a-InGaZnO (In:Ga:Zn = 2:3:1), H atom (neighbours Ga at 1.65 Å (which has 3 O), In at 1.95 Å (5 O); nearest O at 2.58 and 2.62 Å) at an O vacancy with one H 3.0 Å away (charge 0; as H on metal; the missing O was bonded to 2 In, 1 Ga and 1 Zn; the metals nearest to the vacant site are In at 1.9 Å, In at 2.0 Å, In at 2.6 Å, In at 2.9 Å and In at 3.4 Å); r2SCAN meta-GGA (remark: a learned potential made the glass; the structure isn't a minimum in HSE06; this form is never the stable one in HSE06); net s spin on the atom (in its PAW sphere): 0.004 electrons
amorphous oxide of Ga and Zn in the atomic ratio 2:1, Ga atom (neighbours O at 1.84, 1.84, 1.90 and 2.00 Å; nearest metal Zn at 2.80 Å; 2.71 Å from the defect) at an O vacancy (charge +1; the missing O was bonded to 2 Ga and 1 Zn; nearest metals Ga at 1.9 Å, Zn at 2.2 Å, Ga at 2.7 Å, Ga at 3.1 Å and Ga at 3.3 Å); r2SCAN meta-GGA (remark: a learned potential made the glass; this form is never the stable one in HSE06); net s spin on the atom (in its PAW sphere): 0.002 electrons; net p spin on the atom (in its PAW sphere): -0.001 electrons; net d spin on the atom (in its PAW sphere): 0.000 electrons
amorphous InGaZnO4, Ga atom (neighbours O at 1.77, 1.83 and 1.88 Å; nearest metal In at 2.85 Å; 2.5 Å from the defect) at an O vacancy holding one H (charge 0; as H on metal; the missing O was bonded to 1 In, 1 Ga and 2 Zn; nearest metals Zn at 2.0 Å, Zn at 2.0 Å, Ga at 2.5 Å, In at 2.6 Å and Ga at 3.3 Å); r2SCAN meta-GGA (remark: a learned potential made the glass; this form is never the stable one in HSE06); net s spin on the atom (in its PAW sphere): 0.022 electrons; net p spin on the atom (in its PAW sphere): 0.046 electrons; net d spin on the atom (in its PAW sphere): 0.018 electrons
a-InGaZnO (In:Ga:Zn = 2:1:1), H atom (neighbours In at 2.01 Å (which has 5 O), In at 2.25 Å (4 O), In at 2.28 Å (4 O); nearest O at 2.65 and 2.74 Å) at an O vacancy holding one H (charge 0; as H on metal; the missing O was bonded to 3 In and 1 Zn; nearest metals In at 2.0 Å, In at 2.1 Å, In at 2.4 Å, Zn at 2.5 Å and Zn at 3.5 Å); HSE06 on r2SCAN geometries (remark: a learned potential made the glass; it may ionize in a larger cell; this form is never the stable one in HSE06); net s spin on the atom (in its PAW sphere): 0.042 electrons
a-InGaZnO (In:Ga:Zn = 3:1:1), In atom (neighbours O at 2.02, 2.03, 2.12, 2.15 and 2.44 Å; nearest metal In at 3.17 Å; 4.7 Å from the defect) at an O vacancy holding one H (charge 0; as H on metal; the missing O was bonded to 2 In and 2 Zn; nearest metals Zn at 1.8 Å, In at 2.1 Å, Zn at 2.5 Å, In at 2.5 Å and Zn at 3.7 Å); r2SCAN meta-GGA (remark: a learned potential made the glass; it may ionize in a larger cell; this form is never the stable one in HSE06); net s spin on the atom (in its PAW sphere): 0.004 electrons; net p spin on the atom (in its PAW sphere): 0.003 electrons; net d spin on the atom (in its PAW sphere): 0.001 electrons
amorphous In-Zn oxide (In:Zn = 5:1), O atom (neighbours Zn at 1.86 Å (which has 3 O), In at 2.07 Å (5 O), In at 2.13 Å (5 O); 2.74 Å from the defect) at interstitial H (charge 0; as H on metal; nearest metals Zn at 1.8 Å, In at 2.2 Å, In at 2.8 Å, In at 3.0 Å and Zn at 3.1 Å); LAK on r2SCAN geometries (remark: a learned potential made the glass; the structure isn't a minimum in HSE06; this form is never the stable one in HSE06); net s spin on the atom (in its PAW sphere): 0.001 electrons; net p spin on the atom (in its PAW sphere): 0.047 electrons
amorphous oxide of In and Zn in the atomic ratio 2:1, H atom (neighbours Zn at 1.73 Å (which has 4 O), In at 1.83 Å (4 O); nearest O at 2.24 and 2.63 Å) at an O vacancy with one H 2.6 Å away (charge 0; as H on metal; the missing O was bonded to 3 In and 1 Zn; the metals nearest to the vacant site are In at 1.8 Å, Zn at 1.9 Å, In at 2.2 Å, In at 2.7 Å and In at 3.4 Å); r2SCAN meta-GGA (remark: a learned potential made the glass; the structure isn't a minimum in HSE06; it may ionize in a larger cell; this form is never the stable one in HSE06); net s spin on the atom (in its PAW sphere): 0.014 electrons
amorphous Ga-Zn oxide (Ga:Zn = 5:1), Ga atom (neighbours O at 1.87, 1.89 and 1.92 Å; H at 1.81 Å; nearest metal Ga at 2.62 Å; 1.58 Å from the defect) at an O vacancy holding one H (charge 0; as H on metal; the missing O was bonded to 2 Ga and 1 Zn; nearest metals Ga at 1.6 Å, Ga at 1.9 Å, Zn at 2.3 Å, Ga at 3.0 Å and Ga at 3.3 Å); r2SCAN meta-GGA (remark: a learned potential made the glass; this form is never the stable one in HSE06); net s spin on the atom (in its PAW sphere): 0.028 electrons; net p spin on the atom (in its PAW sphere): 0.035 electrons; net d spin on the atom (in its PAW sphere): 0.020 electrons
a-InGaZnO (In:Ga:Zn = 1:4:1), O atom (neighbours Ga at 1.86 Å (which has 4 O), Ga at 1.89 Å (5 O), In at 2.08 Å (4 O); 3.21 Å from the defect) at an O vacancy holding one H (charge 0; as H on metal; the missing O was bonded to 1 In and 2 Ga; nearest metals Ga at 1.7 Å, Ga at 2.1 Å, In at 3.0 Å, Ga at 3.2 Å and Ga at 3.3 Å); LAK on r2SCAN geometries (remark: a learned potential made the glass; it may ionize in a larger cell; this form is never the stable one in HSE06); net s spin on the atom (in its PAW sphere): 0.006 electrons; net p spin on the atom (in its PAW sphere): 0.047 electrons
amorphous In-Ga-Zn oxide (In:Ga:Zn = 1:2:1), In atom (neighbours O at 2.18, 2.19, 2.19, 2.22, 2.23 and 2.23 Å; nearest metal Ga at 3.12 Å; 3.92 Å from the defect) at an O vacancy with one H 3.8 Å away (charge 0; as H on metal; the missing O was bonded to 1 In and 2 Ga; the metals nearest to the vacant site are In at 1.5 Å, Ga at 1.8 Å, Zn at 2.3 Å, Ga at 2.8 Å and Zn at 3.7 Å); LAK on r2SCAN geometries (remark: a learned potential made the glass; this form is never the stable one in HSE06); net s spin on the atom (in its PAW sphere): -0.001 electrons; net p spin on the atom (in its PAW sphere): -0.001 electrons; net d spin on the atom (in its PAW sphere): 0.000 electrons
amorphous oxide of Ga and Zn in the atomic ratio 1:2, H atom (neighbours Ga at 1.60 Å (which has 3 O); nearest O at 2.73 and 2.73 Å) at an O vacancy holding one H (charge 0; as H on metal; the missing O was bonded to 3 Ga; nearest metals Ga at 1.7 Å, Ga at 1.9 Å, Ga at 2.3 Å, Zn at 3.4 Å and Zn at 3.7 Å); HSE06 on r2SCAN geometries (remark: a learned potential made the glass; it may ionize in a larger cell; this form is never the stable one in HSE06); net s spin on the atom (in its PAW sphere): 0.021 electrons
amorphous oxide of Ga and Zn in the atomic ratio 1:1, Ga atom (neighbours O at 1.81, 1.88, 1.89, 2.04 and 2.08 Å; nearest metal Ga at 2.87 Å; 4.92 Å from the defect) at an O vacancy holding one H (charge 0; as H on metal; the missing O was bonded to 2 Ga and 1 Zn; nearest metals Ga at 1.7 Å, Ga at 1.9 Å, Zn at 2.3 Å, Zn at 3.0 Å and Zn at 3.3 Å); r2SCAN meta-GGA (remark: a learned potential made the glass; it may ionize in a larger cell; this form is never the stable one in HSE06); net s spin on the atom (in its PAW sphere): 0.009 electrons; net p spin on the atom (in its PAW sphere): 0.006 electrons; net d spin on the atom (in its PAW sphere): 0.001 electrons
a-InGaZnO (In:Ga:Zn = 1:3:2), Ga atom (neighbours O at 1.83, 1.84, 1.88 and 1.89 Å; nearest metal Zn at 2.89 Å; 4.05 Å from the defect) at an O vacancy holding one H (charge 0; as H on metal; the missing O was bonded to 1 In and 2 Ga; nearest metals Ga at 1.7 Å, In at 2.2 Å, Ga at 2.8 Å, Ga at 2.8 Å and Ga at 3.3 Å); LAK on r2SCAN geometries (remark: a learned potential made the glass; this form is never the stable one in HSE06); net s spin on the atom (in its PAW sphere): 0.003 electrons; net p spin on the atom (in its PAW sphere): 0.004 electrons; net d spin on the atom (in its PAW sphere): 0.001 electrons
a-InGaZnO (In:Ga:Zn = 4:2:3), O atom (neighbours Ga at 1.85 Å (which has 4 O), In at 2.14 Å (6 O), In at 2.26 Å (6 O); 2.76 Å from the defect) at an O vacancy with one H 2.8 Å away (charge 0; as H on metal; the missing O was bonded to 2 In and 1 Ga; the metals nearest to the vacant site are Ga at 1.8 Å, Ga at 2.3 Å, In at 2.4 Å, Zn at 2.5 Å and In at 2.9 Å); r2SCAN meta-GGA (remark: a learned potential made the glass; it may ionize in a larger cell; this form is never the stable one in HSE06); net s spin on the atom (in its PAW sphere): 0.004 electrons; net p spin on the atom (in its PAW sphere): 0.032 electrons
a-InGaZnO (In:Ga:Zn = 2:1:2), Zn atom (neighbours O at 1.85, 1.92 and 1.96 Å; nearest metal Zn at 2.73 Å; 2.33 Å from the defect) at an O vacancy holding one H (charge 0; as H on metal; the missing O was bonded to 1 In and 3 Zn; nearest metals Zn at 1.8 Å, Zn at 2.3 Å, Zn at 2.3 Å, In at 3.1 Å and Zn at 3.6 Å); r2SCAN meta-GGA (remark: a learned potential made the glass; this form is never the stable one in HSE06); net s spin on the atom (in its PAW sphere): 0.008 electrons; net p spin on the atom (in its PAW sphere): 0.017 electrons; net d spin on the atom (in its PAW sphere): 0.014 electrons
amorphous oxide of In and Ga in the atomic ratio 1:2, O atom (neighbours Ga at 1.87 Å (which has 4 O), Ga at 1.89 Å (3 O), Ga at 1.92 Å (5 O); 3.05 Å from the defect) at an O vacancy with one H 2.5 Å away (charge 0; as H on metal; the missing O was bonded to 1 In and 3 Ga; the metals nearest to the vacant site are Ga at 1.8 Å, Ga at 2.0 Å, Ga at 2.3 Å, In at 2.6 Å and Ga at 3.2 Å); LAK on r2SCAN geometries (remark: a learned potential made the glass; this form is never the stable one in HSE06); net s spin on the atom (in its PAW sphere): 0.005 electrons; net p spin on the atom (in its PAW sphere): 0.042 electrons